{"compound": "Ta-Ru-Co-Al compound TaRu3Co2Al4", "space_group": "No. 38", "system": "(010) slab, 4.2 Å thin film", "method": "HSE", "density of states N(E) averaged over approximately E_F ± 0.2 eV [states/eV per atom]": 0.337, "spin polarization near E_F [%]": 23.90, "maximum local spin moment [μ_B]": 1.923}
{"compound": "Sc-Rh-Sn compound Sc5Rh4Sn", "space_group": "No. 123", "system": "(110) slab, 6.7 Å thin film", "method": "HSE", "density of states N(E) averaged over approximately E_F ± 0.2 eV [states/eV per atom]": 0.482}
{"compound": "W-Ag compound W5Ag3", "space_group": "No. 71", "system": "(100) slab, 6.7 Å thin film", "method": "rev-vdW-DF2", "remark": "doubtful: the cells may differ in a second way, such as a distortion that only some of them made, so their differences needn't come from the stated change", "work function φ [eV]": 4.66}
{"compound": "HfP2O6F2", "space_group": "No. 164", "system": "atomically thin sheet, 3 layers thick", "method": "DFT-LDA", "valence band maximum below the vacuum level [eV]": 8.22}
{"compound": "Pd-Ni-Au-In compound PdNi3Au3In3", "space_group": "No. 156", "method": "r²SCAN", "density of states N(E) averaged over approximately E_F ± 0.4 eV [states/eV per atom]": 0.511}
{"compound": "Ba3PbCa4Te8", "space_group": "I4/mmm", "method": "PET-OMat-S (machine-learned potential)", "polycrystalline shear wave velocity [km/s]": 1.992, "θ_D^el [K]": 196.0}
{"compound": "ZnCd4S4Se", "space_group": "No. 1", "method": "GGA-PBEsol", "conduction-band effective mass [m0]": 0.11}
{"compound": "lithium barium copper phosphide (LiBa2CuP2)", "space_group": "No. 187", "system": "(11-20) slab, 8.6 Å thin film", "method": "HLE16", "computed lowest direct bandgap [eV]": 1.586}
{"compound": "pentatitanium trisilicide", "space_group": "No. 193", "system": "substitutional Ru on the Ti site (15-fold site), substituted fraction x = 1/20", "method": "PET-OMat-S (machine-learned potential)", "ΔE_sub [eV]": 0.39}
{"compound": "(010) In3GaPAs3 surface", "space_group": "No. 8", "system": "6.3 Å thin film", "method": "r²SCAN", "valence band maximum below the vacuum level [eV]": 5.25}
{"compound": "(100) InGa2N2As surface", "space_group": "No. 44", "system": "3.4 Å thin film", "method": "HSE", "computed bandgap [eV]": 1.15}
{"compound": "sodium silver lead selenide (NaAgPbSe2)", "space_group": "No. 13", "method": "BEEF-vdW", "conduction-band effective mass [m0]": 0.35}
{"compound": "cadmium mercury zinc selenide (CdHg2Zn2Se5)", "space_group": "No. 160", "system": "(11-20) slab, 6.3 Å thin film", "method": "PET-MAD-S 1.6 (machine-learned potential)", "surface energy γ [J/m²]": 0.32}
{"compound": "HfZr2S4Se2", "space_group": "No. 164", "system": "neutral antisite Zr on the Hf sublattice, 63-atom cell, chemical potentials of the pure elements", "method": "rVV10", "energy of formation [eV]": -0.04}
{"compound": "Ga2GeO5", "space_group": "No. 58", "system": "substitutional Se on the O site (site 2 of 4), substituted fraction x = 1/20", "method": "MACE-MPA-0+D3(BJ) (machine-learned potential)", "ΔE_sub [eV]": 3.75}
{"compound": "(110) platinum monosilicide surface", "space_group": "No. 140", "system": "11.6 Å thin film", "method": "AM05", "density of states N(E) averaged over approximately E_F ± 0.2 eV [states/eV per atom]": 0.240}
{"compound": "CuAgB2Se4", "space_group": "No. 82", "method": "MACE-MPA-0 (machine-learned potential)", "mean atomic volume [A^3/atom]": 18.6}
{"compound": "Ca-Ti-Nb-Ir compound CaTiNbIr2", "space_group": "No. 119", "method": "r²SCAN", "density of states N(E) averaged over approximately E_F ± 0.4 eV [states/eV per atom]": 0.606}
{"compound": "Co-Pd-Ni compound CoPd2Ni9", "space_group": "No. 123", "system": "neutral antisite Pd on the Ni sublattice (site 2 of 4), 48-atom host supercell", "method": "GGA-PBEsol", "density of states N(E) averaged over approximately E_F ± 0.4 eV [states/eV per atom]": 1.414, "spin polarization near E_F [%]": -62.78, "cell spin magnetic moment [μ_B]": 32.68, "maximum local spin moment [μ_B]": 1.829}
{"compound": "Hf3Nb2C3N2", "system": "(110)-oriented film, film thickness ~9 Å, plane indexed on the ordered lattice", "method": "BEEF-vdW", "density of states N(E) averaged over approximately E_F ± 0.2 eV [states/eV per atom]": 0.297}
{"compound": "Cs3AgO", "space_group": "P63/mmc", "method": "r²SCAN", "remark": "doubtful", "conduction-band effective mass [m0]": 0.65}
{"compound": "Ir-Pd compound Ir3Pd5", "space_group": "No. 65", "method": "r²SCAN", "cell length a [Å]": 7.772, "unit-cell parameter b [Å]": 7.796, "c-axis length [Å]": 3.868, "D_calc [g/cm^3]": 15.71, "average nearest-neighbor distance ⟨d_NN⟩ [Å]": 2.707, "average bond length from Ir to its 12 closest atoms [Å]": 2.743}
{"compound": "nickel silicide (Ni5Si)", "space_group": "No. 189", "method": "SevenNet-0 (machine-learned potential)", "formation enthalpy [eV atom⁻¹]": -0.28}
{"compound": "(001) body-centered cubic vanadium metal surface", "system": "8.9 Å thin film", "method": "DFT-LDA", "density of states N(E) averaged over approximately E_F ± 0.2 eV [states/eV per atom]": 1.069}